{"compound": "non-crystalline HfO₂ with 6.7 OH nm⁻², on which O-H* + MoOF₄ → O-MoOF₃* + HF has taken place", "system": "reaction MoOF3* + H2 → MoHOF2* + HF, 10 Pa gas pressure, 1.19 nm² cell", "method": "transition-state theory on rev-vdW-DF2//r2SCAN+rVV10", "remark": "not checked against measurements; an unconfirmed saddle; one patch of a glass that a learned potential made; the precursor's own reaction is doubtful; with estimated vibrations", "log10 of the net rate per site in s⁻¹ at 150 °C, for this reaction in the absence of competing ones": -11.2, "log10 of the net rate per site in s⁻¹ at 250 °C, for this reaction in the absence of competing ones": -8.0, "log10 of the net rate per site in s⁻¹ at 350 °C, for this reaction in the absence of competing ones": -5.9, "log10 of the net rate per site in s⁻¹ at 450 °C, for this reaction in the absence of competing ones": -4.5}
{"compound": "amorphous SiO₂ with 4.1×10¹⁴ OH/cm²", "system": "reaction O-H* + HfCl4 → O-HfCl3* + HCl at a full inhibitor layer of (tert-butyl)(dimethylamino)dimethylsilane (bound by SiMe2(tBu)(NMe2) + H* → SiC6H15* + C2H7N; 2.1 per nm²), 1.45 nm² supercell", "method": "r2SCAN+rVV10", "remark": "one patch of a glass that a learned potential made; the slab has a lower form", "QTAIM charge of the reacting O atom at the transition state [e]": -1.48, "QTAIM charge of the reacting H atom at the transition state [e]": 0.48, "QTAIM charge of the reacting Hf atom at the transition state [e]": 2.50, "QTAIM charge of the reacting Cl atom at the transition state [e]": -0.51}
{"compound": "clean TiN(100)", "system": "bis(ethylcyclopentadienyl)ruthenium adsorbed on a full inhibitor layer of 1,3-diisopropylimidazol-2-ylidene (bound by IiPr → C9H15N2* + ½ H2; 1.7 per nm²), less one molecule per cell,, 10 Pa gas pressure, 1.78 nm² cell", "method": "transition-state theory on r2SCAN+rVV10", "remark": "not checked against measurements; its electronic state is in doubt; with estimated vibrations", "log10 θ_mol,eq (fractional, non-reactive) at 250 °C": -3.8}
{"compound": "clean (0001) surface of ruthenium", "system": "reaction [C6H5O]* + Hf(NMe2)4 → NMe2* + [C6H5O]Hf(NMe2)3* (Hf(NMe2)4 = tetrakis(dimethylamido)hafnium) at a full inhibitor layer of phenol (bound by phenol → C6H5O* + ½ H2; 2.5 per nm²), 10 Pa gas pressure, 1.57 nm² cell", "method": "transition-state theory on optB88-vdW//r2SCAN+rVV10", "remark": "not checked against measurements; an unconfirmed saddle; the product can fall back, so it assumes a further step that takes 1 s; with estimated vibrations", "log10 of the net rate per site in s⁻¹ at 150 °C, for this reaction in the absence of competing ones": -9.5, "log10 of the net rate per site in s⁻¹ at 250 °C, for this reaction in the absence of competing ones": -11.1, "log10 of the net rate per site in s⁻¹ at 350 °C, for this reaction in the absence of competing ones": -12.5}
{"compound": "bare W(110)", "system": "reaction [C6H6N]* + Ta(NMe2)5 → NMe2* + [C6H6N]Ta(NMe2)4* (Ta(NMe2)5 = pentakis(dimethylamido)tantalum) at a full inhibitor layer of aniline (bound by aniline → C6H6N* + ½ H2; 2.7 per nm²), less one molecule per cell,, 1.48 nm² cell, gas at 10 Pa", "method": "transition-state theory on rev-vdW-DF2//r2SCAN+rVV10", "remark": "not checked against measurements; from a constrained structure, not a true saddle; with estimated vibrations", "log10 of the net rate per site in s⁻¹ at 150 °C, for this reaction in the absence of competing ones": -18.2, "log10 of the net rate per site in s⁻¹ at 250 °C, for this reaction in the absence of competing ones": -15.9, "log10 of the net rate per site in s⁻¹ at 350 °C, for this reaction in the absence of competing ones": -14.3}
{"compound": "clean (111) surface of copper", "system": "tricarbonyl(trimethylenemethane)ruthenium adsorbed on a full inhibitor layer of HCOOH (bound by HCOOH → CHO2* + ½ H2; 6.7 per nm²), 1.48 nm² supercell", "method": "rev-vdW-DF2//r2SCAN+rVV10", "remark": "not checked against measurements", "energy of molecular adsorption, with negative values meaning bound [eV]": -0.44}